First-principles data

compound  symmetry  case  method  remark  result
non-crystalline GeS2  -  reaction S-S + HBr → S-Br + H-S of one molecule with one S-S bond, at one 2.05 Å bond picked for a low transition state, with the attacked S bonded to 1 S and 1 Ge, and the leaving S to 1 S and 1 Ge at an angle of 101° to the bond  r2SCAN+rVV10  not checked against measurements; a learned potential made the glass  reactant complex energy with respect to the isolated molecule and the empty glass -0.46 eV
aqueous cleavage of the Si-Si bond of SiF3-SiH2PH2 (a cluster model of phosphorus-doped silicon) by F⁻  -  3 further explicit waters, etchant at 1 mol/L, associative path  ωB97M-V/SMD//B3LYP-D4  this method missed its lab check; the change with temperature is unreliable  activation free energy at 80 °C (largest rise from the reactants or any earlier minimum) 68.3 kJ mol⁻¹; log10 of the per-bond transition state theory rate in s⁻¹ at 80 °C in 1 M etchant 2.8
diffusion of the Ir vacancy along the coincidence interface of IrAl(110) with O-terminated α-quartz SiO2(0001)  -  matched at 10:6 surface cells, rotated by 0°, SiO2 strained by 1.4% and -0.6%  RPBE  the same calculation in r2SCAN missed its lab check; an idealized interface  migration activation energy Ea,m parallel to [001] 3.30 eV; migration activation energy Ea,m parallel to [1-10] 2.59 eV; migration barrier along the easiest direction, referenced to bulk -1.65 eV; migration barrier in the easiest direction minus the bulk's, plus the segregation energy -1.92 eV
Si on C's site near the interface of nitrided SiO2 on the polar faces of 4H-SiC  -  0.4 Å into the 4H-SiC from interface 2, the C face, (000-1), of 4H-SiC against nitrided SiO2, at a site bonded to 1 O + 3 Si  DFT-HSE06  one site in one model; one charge is only metastable; a charge may be bound only by the small cell; this method missed its lab check  ε(0/-1) − E_VBM, 4H-SiC 3.65 eV; depth of the 0/-1 charge transition level below the conduction band edge of 4H-SiC -0.51 eV; ε(0/-1) − E_VBM, a-SiO2 5.92 eV; E_CBM(a-SiO2) − ε(0/-1) 1.55 eV; ε(-1/-2) − E_VBM, 4H-SiC 3.98 eV; depth of the -1/-2 charge transition level below the conduction band edge of 4H-SiC -0.85 eV
fifth intermediate in the aqueous cleavage of the Si-N bond of Si(OSiH3)(NH2)2-NHSiH3 (a cluster model of silicon oxynitride) by water (helped by NH3)  -  3 further explicit waters, etchant at 1 mol/L, associative path; at this point: adduct  ωB97M-V/SMD//B3LYP-D4  -  Si(central)–N(leaving) Wiberg index 0.41; intrinsic atomic orbital partial charge on the central silicon atom 1.74 e; leaving N atom charge (IAO) -0.95 e
Rh  Fm-3m  randomly placed As atoms on Rh sites, 2.9 per 100 lattice sites  DFT-PBEsol  -  shortest As–As distance 3.03 angstrom; minimum interatomic distance r_min for As-Rh pairs 2.51 angstrom; shortest Rh–Rh distance 2.61 angstrom
hydroxylated (010) face of beta-Ga2O3 bearing 5.8 terminal and 5.8 bridging OH groups per square nanometer  -  S atom (in CH3O3S; bonded to 3 O and C; accepting an H bond from O) of the adsorbed product of the step OH* + MeSO3H → O3SMe* + H2O, coverage 0.73 per nm²  r2SCAN ΔSCF on r2SCAN+rVV10 geometries  not checked against measurements; the product may have lower forms  chemical shift ΔEb of the S 2p3/2 core level relative to S with 3 O and one C as bonded neighbours in an isolated CH3SO3H molecule -1.42 eV; initial-state part of the S 2p3/2 shift (relative to S bonded to 3 O and C in gaseous MeSO3H) -0.10 eV; final-state (screening) part of the S 2p3/2 shift (relative to S bonded to 3 O and C in gaseous MeSO3H) -1.32 eV
C  Fd-3m  Cd on C's site, charge +1, spin 3/2, about Td symmetry  r2SCAN on HSE06 geometries  such values missed their lab check; not corrected for spin contamination; values under 150 MHz may be the supercell's  spin-spin dipolar zero-field splitting parameter D 0.00 MHz; magnitude of the spin-spin contribution to the fine-structure parameter E 0.00 MHz
InGaZnO4 (IGZO)  #10  O_i–Al_Zn complex, with its cations ordered, net spin 1 μB at charge 0 and 0 μB at charge -1  DD-r2SCAN + one-dimensional multiphonon theory with HSE06 coupling  one charge is never the lowest (negative U); other routes probably dominate; such values missed their lab check badly, and real capture can be far faster  direct multiphonon-emission cross section for valence-band hole capture at 300 K, q = -1 8.7e-19 cm²
α-cristobalite SiO2(101) with 2.4 OSiMe3 and 2.4 OH per nm²  -  recoil ejection of OH from the surface, kick along the outward normal to the group OH as a whole, which has 1 O-Si bond to the surface and whose O lies 4.38 Å below the highest atom, 1.63 nm² cell at 0 K, one trajectory after a recoil of 7.402 eV  r2SCAN molecular dynamics  -  OH displacement along the outward normal at t = 6.15 fs 0.53 angstrom; OH displacement along the outward normal at t = 13.6 fs 1.05 angstrom; OH displacement along the outward normal at t = 22.52 fs 1.53 angstrom; OH displacement along the outward normal at t = 34.52 fs 2.02 angstrom; OH displacement along the outward normal at t = 49.52 fs 2.53 angstrom; OH displacement along the outward normal at t = 67.52 fs 3.03 angstrom
cyclo-CCHCHCHCH adsorbed on the Al/Ru-terminated RuAl(110) surface  -  -  rev-vdW-DF2  this method missed its lab check  reaction energy of formation from gaseous CH4 and gaseous H2 4.89 eV
single H trapped at an O vacancy in amorphous In–Sb–O with an In:Sb cation ratio of 5:1  -  mean over sites  HISS  a learned potential made the glass; not checked against measurements  ΔE per H for filling the vacancy from H2(g), q = 0 (empty) → +1 (filled), EF = E_CBM (negative = favorable) -0.13 eV; ΔE per H for filling the vacancy from H2(g), q = +2 (empty) → +1 (filled), EF = E_CBM (negative = favorable) -0.30 eV
bare monoclinic HfO2(-111)  -  C atom (bonded to 3 F and C) of intact adsorbed CF3COOH, coverage 0.76 per nm²  HSE06 ΔSCF on r2SCAN+rVV10 geometries  not checked against measurements; at best metastable, as a reacted form is lower; a bond of the surface opens  C 1s core-level shift (CLS) from the line of C with bonds to 3 F and to C in gas-phase CF3COOH -2.10 eV
cubic indium(III) phosphide  #216  Mn_In defect, charge -1, spin 5/2, about Td symmetry, nucleus: In with 4 P at 2.55 to 2.56 Å, 8.35 Å from the atom with the most spin, mean of 12 alike  DD-PBE0 on HSE06 geometries  the isotropic part lacks core polarization  indium-115 isotropic HFC constant 2.33 MHz; anisotropic ¹¹⁵In hyperfine interaction constant b (A∥ = a + 2b) 0.10 MHz
individual Co adatom on Ir(111) in the presence of 0.25 ML of coadsorbed Cl  -  -  transition-state theory on RPBE  not checked against measurements; it has partly or wholly broken a bond of the surface; the added element's arrangement is assumed; the prefactor is assumed, and may be tenfold off  single-path hopping rate in the most favourable direction at 25 °C 7.2e+07 s⁻¹; single-path hopping rate in the most favourable direction at 100 °C 8.9e+08 s⁻¹; single-path hopping rate in the most favourable direction at 250 °C 1.7e+10 s⁻¹; single-path hopping rate in the most favourable direction at 400 °C 9.1e+10 s⁻¹
ZrB2 (zirconium diboride)  #191  cadmium interstitial migration  DFT-r2SCAN  not checked against measurements; a lower path may be missing  energy barrier for migration parallel to [001] 4.88 eV; upper limit on the migration energy for diffusion in all three dimensions 4.91 eV; direct interstitial hopping barrier (no intermediate substitutional configuration) 0.21 eV
bare Si(100) in the p(2×2) buckled-dimer reconstruction  -  surface Si atom (bonded to 3 Si, and to N of the adsorbate; 0.3 Å below the adsorbate-free surface's top heavy atom) beside reacted Ta(NtBu)(NEt2)3 (split into C12H29N3Ta (on Si) and C4H10N (on Si)), coverage 0.42 per nm²  PBEsol ΔSCF on r2SCAN+rVV10 geometries  its lab check passed, but had no case like this; other products may be lower  EB(Si 2p3/2) (adsorbate-free surface E_vac = 0, calibrated to one experimental line) 105.04 eV; ΔBE(Si 2p3/2) vs. the substrate peak 0.70 eV
Y at the bcc Mo Σ5 (210)[001] symmetric tilt GB  -  one solute atom per 0.89 nm²  DFT-r2SCAN  this method missed its lab check  E_seg at the most favorable segregation site, relative to a substitutional site in bulk Mo (negative if bound) -1.54 eV
gas-phase ligand exchange Ru(acac)3 + BH3 → RuH(acac)2 + BH2OC(CH3)(CHC(CH3)(O))  -  acac: acetylacetonate  r2SCAN-D4//ωB97X-D3(BJ)  not checked against measurements  molar reaction enthalpy ΔrH at T = 298 K -66.7 kJ mol⁻¹
amorphous Ga-Zn oxide (Ga:Zn = 1:2)  -  H atom (neighbours Ga at 1.67 Å (which has 4 O), Zn at 1.75 Å (3 O); nearest O at 2.75 and 2.92 Å) at an O vacancy holding one H (charge 0; as H on metal; the missing O was bonded to 2 Ga and 1 Zn; nearest metals Zn at 1.7 Å, Ga at 2.1 Å, Ga at 2.1 Å, Ga at 3.4 Å and Zn at 3.4 Å)  DFT-r2SCAN  not checked against measurements; a learned potential made the glass; it may ionize in a larger cell; this form is never the stable one in HSE06  ¹H Fermi contact hyperfine coupling 54.5 MHz; principal ¹H hyperfine coupling constant of least magnitude 46.1 MHz; ¹H A-tensor principal value (middle by absolute value) 47.5 MHz; ¹H hyperfine coupling tensor principal component (largest in magnitude) 69.8 MHz
the gas-phase addition W((CH3)3CN)2(N(CH3)2)2 + NH3 → W((CH3)3CNH)((CH3)3CN)(N(CH3)2)2(NH2)  -  -  r2SCAN-D4//ωB97X-D3(BJ)  not checked against measurements  ΔH‡(298 K) relative to separated reactants on the singlet surface 72.9 kJ mol⁻¹
hydroxylated alpha-Al2O3 (0001) surface with 15.3 bridging OH groups per square nanometre  -  reaction O-Al(OiPr)2* + H2O → O-Al(OH)(OiPr)* + iPrOH (co-reactant's ligand exchange; following O-H* + Al(OiPr)3 → O-Al(OiPr)2* + iPrOH; the grafted Al is bonded to one O and two OH of the surface), 1.37 nm² cell  r2SCAN+rVV10  -  formed Al-O bond length in the final state (FS) 1.79 angstrom
the reaction AlCl3* → AlCl2* + Cl* on Al-terminated θ-CuAl2(001) precovered with 1.1 iPr-amd per nm²  -  1.83 nm² cell, iPr-amd: N,N'-diisopropylacetamidinate  r2SCAN+rVV10//rev-vdW-DF2  the same calculation in rev-vdW-DF2 missed its lab check on clean surfaces' barriers  activation barrier relative to the adsorbed reactant 0.42 eV; ETS relative to the gas-phase reactant -1.67 eV
the reaction Ta(CH3)2(NH)* → Ta(CH3)2* + NH* on N-terminated ε-TaN(10-11)  -  -  r2SCAN+rVV10//rev-vdW-DF2  the same calculation in rev-vdW-DF2 missed its lab check; the saddle has no imaginary mode on a rigid slab  activation barrier relative to the adsorbed reactant 1.08 eV
a-In–Ga–Zn–O with cation ratio In:Ga:Zn = 1:4:1  -  Ga atom (bonded to 4 O; 3.22 Å from the defect) at an O vacancy (charge +2; the missing O was bonded to 2 Ga and 1 Zn; nearest metals Ga at 2.2 Å, Zn at 2.5 Å, Ga at 2.9 Å, Ga at 3.0 Å and Ga at 3.2 Å)  LAK on r2SCAN geometries  such values missed their lab check; a learned potential made the glass; includes a lasting rearrangement of the glass  gallium-71 quadrupolar coupling C_Q -24.3 MHz
a-In–Ga–Zn–O with cation ratio In:Ga:Zn = 3:1:2  -  O atom (bonded to 3 In and 1 Ga; 3.52 Å from the defect) at an O vacancy holding one H (charge -1; as H on metal; the missing O was bonded to 1 In, 1 Ga and 2 Zn; nearest metals Ga at 2.0 Å, Zn at 2.1 Å, Zn at 2.1 Å, In at 2.5 Å and Ga at 3.3 Å)  LAK on r2SCAN geometries  such values missed their lab check; a learned potential made the glass; it may ionize in a larger cell; metals trap two of the electrons, and in HSE06 such forms are almost never as stable as charge +1  ¹⁷O C_Q -1.34 MHz
(0001)-oriented β-Si3N4 with surface concentrations of 6.0 × 10¹⁴ NH2/cm² and 6.0 × 10¹⁴ NH/cm²  -  surface N atom (bonded to 2 H and Si, and to Ni of the adsorbate; donating an H bond to N; level with the adsorbate-free surface's top heavy atom) beside the adsorbed product of the step Ni(CO)4 → Ni(CO)3* + CO, coverage 0.67 per nm²  r2SCAN+rVV10  the product may have lower forms  N–H bond length 1.02 angstrom; N–Si bond length 1.77 angstrom; bond length between surface N and adsorbate Ni 2.08 angstrom; H···N distance of the donated hydrogen bond 2.04 angstrom
N2O* dissociation to NO* + N* on PF3/Ru(0001) with 2.9 PF3 species/nm²  -  1.02 nm² cell  optB88-vdW//rev-vdW-DF2  not checked against measurements  reaction energy relative to isolated adsorbed species, without coadsorbate interactions -2.11 eV
non-crystalline In-Ga oxide of metal composition In:Ga = 1:1  -  O atom (bonded to 1 In and 2 Ga at 1.87 to 2.16 Å), defect-free, quenched sample 5  HSE06 on r2SCAN geometries  such values missed their lab check; a learned potential made the glass  ¹⁷O C_Q 5.95 MHz
NiAl (nickel monoaluminide)  #221  Cl randomly substituted for Ni, 11.8 per 100 lattice sites, or 24% of the Ni sites, atoms at rest, averaged over directions  r2SCAN + Kubo-Greenwood on PBEsol geometries  the lattice partly rebuilt itself on relaxing; a cell changed shape, which a film might not allow  residual resistivity ρ0 199 micro-ohm cm; ρ_res/c (c = defect concentration) 17 μΩ cm per % of sites
zinc-blende gallium(III) arsenide  -  Mo_i defect, in the lowest form on its migration path  DFT-HSE06  the same calculation in r2SCAN missed its lab check  V_rel (q = +2, EF = VBM) 12.5 Å3; charge-state +2 relaxation volume, Fermi level pinned to the conduction band edge 50.0 Å3
amorphous In-Ga oxide (In:Ga = 2:1)  -  Ga atom (with a share of the trapped electrons; neighbours O at 1.85, 1.87 and 1.92 Å; nearest metal In at 2.68 Å; 1.71 Å from the defect) at an O vacancy (charge 0; the missing O was bonded to 2 In and 2 Ga; nearest metals In at 1.7 Å, Ga at 1.7 Å, In at 2.1 Å, Ga at 2.9 Å and Ga at 3.6 Å)  LAK on r2SCAN geometries  such values missed their lab check; a learned potential made the glass; includes a lasting rearrangement of the glass; the sign means little, as η is near 1  gallium-71 quadrupolar coupling C_Q 14.3 MHz; EFG tensor asymmetry 0.70